Computed values

Compound	Space group	System	Method	Remark	Result
Fe₃Co₄ intermetallic	I4/mmm, no. 139	(107)-oriented surface	r2SCAN	-	surface energy 2.68 J/m²
Ti₈CN₄	P4̄m2, no. 115	-	PBEsol	-	net magnetic moment 0.00 μB per atom
C₂H₆N₄S₂	C2/c, no. 15	-	r²SCAN+rVV10	-	bulk modulus 16 GPa
CrSi₂₃O₄₈	P1, no. 1	-	r2SCAN	the magnetic order is undecided	largest atomic moment 1.47 μB; magnetisation 0.01 T; lead of parallel spins over the best other order 0.0 meV per magnetic atom
In4Se3S	P63mc	-	r²SCAN+rVV10	-	net magnetic moment 0.00 μB per atom
Zn₂NBr	Pnma, no. 62	-	r²SCAN+rVV10	-	formation energy -0.52 eV per atom
strontium tungsten oxide Sr₃WO₆	Cc, no. 9	(111)-oriented surface	r2SCAN	-	surface energy 0.99 J/m²
ThIr2	Fd-3m	-	r2SCAN	-	shear modulus 81 GPa; Young's modulus 215 GPa